Simulation summary

Within HSEsol, tetragonal Cu2ZnGaTe4 (I-4) ([100] axis strained by +1%, remaining dimensions unchanged) is found to have a computed Eg of 0.00 eV.

cubic Cu6ZnO8 (Fm-3m) (-0.5% [111] uniaxial strain) was studied in OFR2, where its average DOS within approximately ±0.4 eV of the Fermi level equals 0.464 states/eV per atom.

orthorhombic Bi2TeO6 (Cmce) (+2% [010] uniaxial strain) was studied in HSE06, where its computed Eg equals 2.80 eV.

Within r2SCAN, rhombohedral Co6Al (R-3) is found to have an average volume per atom of 11.3 Å³/atom.

triclinic C14H30Cl2N4O8 (P1) (pressure: 4 GPa) was studied in HSE06+D3(BJ), where its computed Eg equals 6.23 eV.

PdCo2PtGe2 (Amm2) (at 3 GPa) was studied in HSE12s, where its net magnetization equals 0.00 Bohr magnetons per atom.

Within r2SCAN, TaTi3Co12 (Immm) (remark: doubtful) is found to have a net magnetization of 0.89 Bohr magnetons per atom.

orthorhombic SrZrO3 (Pnma) was studied in HSE06, where its lattice parameter along the a axis equals 5.826 Å, its cell parameter along the b axis equals 8.191 Å, its c lattice constant equals 5.779 Å, its mass density equals 5.463 g cm⁻³, its mean nearest-neighbor separation equals 2.179 Å and its shortest bond length from O to its first coordination sphere equals 2.094 Å. Experiment gives it a = 4.101 Å (perovskite, on the paper's own axes) and a density of 5.48 g/cm³.

tetragonal Ti2Nb3Ru5 (P4/mmm) was studied in TM (remark: doubtful: it includes the strain energy of another functional's geometry), where its formation enthalpy equals -0.43 eV atom⁻¹.

monoclinic CoPtCu5 (Cm) was studied in r2SCAN, where its average DOS within approximately ±0.2 eV of the Fermi level equals 0.414 states/eV per atom, its spin polarisation of the electronic states near the Fermi level equals -28.59 % and its largest local spin magnetic moment μ_spin equals 1.867 μB.

cubic MnAu (Pm-3m) was studied in rMS-RPBEl, where its net magnetization equals 0.00 Bohr magnetons per atom.

Within rev-vdW-DF2, ZrSn2Te6 (P-3m1) is found to have a Voigt–Reuss–Hill shear modulus of 11.04 GPa, a Young's modulus (Voigt–Reuss–Hill average) of 28.75 GPa, a C11 of 58.71 GPa, a C12 of 20.81 GPa, a C13 of 16.16 GPa and a C33 of 22.43 GPa.

tetragonal Mn2IrRh2PtAl2 (P-4m2) was studied in SevenNet-0 (machine-learned potential), where its Voigt–Reuss–Hill shear modulus equals 20.10 GPa, its Young's modulus (Voigt–Reuss–Hill average) equals 58.40 GPa, its C11 equals 258.0 GPa, its C12 equals 155.0 GPa, its C13 equals 205.4 GPa and its C33 equals 214.6 GPa.

Within MGGAC, tetragonal UCoP2 (P4/nmm) ([001] axis strained by +3%, remaining dimensions unchanged) (remark: doubtful) is found to have a net magnetization of 0.17 Bohr magnetons per atom.

orthorhombic YSc2Pb4 (Immm) was studied in rev-vdW-DF2, where its average DOS within approximately ±0.2 eV of the Fermi level equals 0.582 states/eV per atom.

Within r2SCAN, Cd3Zn3S2Se4 (Pm) (+0.8% biaxial strain in the (001) plane) is found to have a lattice parameter along the a axis of 7.165 Å, a cell parameter along the b axis of 4.124 Å, a c lattice constant of 10.07 Å, a mass density of 5.098 g cm⁻³, a mean nearest-neighbor separation of 2.464 Å and a shortest bond length from Cd to its first coordination sphere of 2.545 Å.